Calculated properties

When Hf substituting for Ti in ZrTiGe [I4/mmm] (1 in 10) is calculated with r²SCAN-L, the average DOS within approximately ±0.4 eV of the Fermi level is 0.965 states/eV per atom.
When the (11-20) surface of Pt1 Sb1 Sr1 [No. 187] (4.5 Å slab) is calculated with rev-vdW-DF2, the calculated energy band gap is 0.00 eV.
We ran HISS on the (001) surface of Ba1 Mg1 S2 [No. 62] (20.7 Å slab) and found that its ionisation energy is 6.76 eV.
When Hg1 O7 V2 Zn1 [No. 5] is calculated with HSE06 hybrid DFT, the median photon energy hν for optical transitions is 7.263 eV.
We ran HSE06 hybrid DFT on C5 Mo1 Ti2 Zr2 [No. 160] and found that its average DOS within approximately ±0.4 eV of the Fermi level is 0.179 states/eV per atom.
We ran GGA-PBEsol on Cd1 Hg2 Se5 Zn2 [No. 160] and found that its average volume per atom is 26.0 A^3/atom.
We ran GGA-PBEsol on lutetium-site titanium in scheelite-type lutetium vanadate (1 out of 4) and found that its ΔE<sub>sub</sub> is 3.00 eV.
When the (010) surface of Cd1 Mg1 O2 [No. 59] (6.7 Å slab) is calculated with HSEsol, the calculated lowest direct bandgap is 2.921 eV.
We ran BLYP on SrCa2Zn2Ga2 [R-3m] (remark: doubtful) and found that its average DOS within approximately ±0.4 eV of the Fermi level is 0.433 states/eV per atom.
When Ac1 La1 Se4 Tl2 [No. 10] is calculated with GGA-PBEsol, the E<sub>f</sub> is -1.38 eV/atom.
We ran B3PW91 on a neutral arsenic-on-gold antisite defect in As1 Au1 Sn1 [No. 1] (36-site supercell) (remark: doubtful) and found that its calculated maximum gap around the Fermi energy is 0.766 eV and its calculated energy of the lowest unoccupied state relative to the highest occupied state is 0.766 eV.
When Fe2 Mn1 Ni3 Pd3 [No. 155] is calculated with r2SCAN meta-GGA, the E<sub>f</sub> is -0.07 eV/atom.